{"compound": "tetragonal Ta₂FeIr₉", "space_group": "P4/mmm, tetragonal", "method": "r²SCAN", "closest Fe–Ir contact distance [Å]": 2.71, "shortest Ir–Ir bond length [Å]": 2.71, "closest Ta–Ir contact distance [Å]": 2.72}
{"compound": "Na2Sc2TeS6", "space_group": "C2/m", "method": "r²SCAN", "closest Sc–S contact distance [Å]": 2.59, "closest Te–S contact distance [Å]": 2.64, "closest Na–S contact distance [Å]": 2.88}
{"compound": "trigonal KMnNpCl₆", "space_group": "P3̄1c, trigonal", "method": "r2SCAN+U+rVV10", "closest Mn–Cl contact distance [Å]": 2.55, "closest Np–Cl contact distance [Å]": 2.75, "closest K–Cl contact distance [Å]": 3.08}
{"compound": "monoclinic C₆H₅HgN₅S₂", "space_group": "C2/c, monoclinic", "method": "r2SCAN+rVV10", "closest N–H contact distance [Å]": 1.01, "closest C–H contact distance [Å]": 1.08, "closest C–N contact distance [Å]": 1.17, "closest C–S contact distance [Å]": 1.65, "closest Hg–N contact distance [Å]": 2.44}
{"compound": "rhombohedral ScTi₂Co₉", "space_group": "R3̄m, rhombohedral", "method": "r²SCAN", "shortest Co–Co bond length [Å]": 2.33, "closest Ti–Co contact distance [Å]": 2.71, "closest Sc–Co contact distance [Å]": 2.75}
{"compound": "tetragonal YScAg", "space_group": "I4mm, tetragonal", "method": "r²SCAN", "closest Sc–Ag contact distance [Å]": 2.93, "closest Y–Ag contact distance [Å]": 3.18}
{"compound": "rhombohedral Sr₃Ir₂O₉", "space_group": "R3̄c, rhombohedral", "method": "r²SCAN", "closest Ir–O contact distance [Å]": 1.85, "closest Sr–O contact distance [Å]": 2.75}
{"compound": "hexagonal Ti₅BSb₃", "space_group": "P6₃/mcm, hexagonal", "method": "r²SCAN", "closest Ti–B contact distance [Å]": 2.28, "shortest Ti–Ti bond length [Å]": 2.70, "closest Ti–Sb contact distance [Å]": 2.78}